1. wurtzite zinc monoxide, N interstitial defect (Nᵢ), charge +2, spin 1/2, about Cs symmetry, nucleus: Zn with 3 O at 1.92 to 1.93 Å, 2.92 Å from the atom with the most spin, mean of 2 alike: r2SCAN on HSE06 geometries (remark: this charge is never the stable one; the isotropic part lacks core polarization) a_iso(⁶⁷Zn) 5.64 MHz, b(⁶⁷Zn) (hyperfine convention A∥ = a + 2b) 0.64 MHz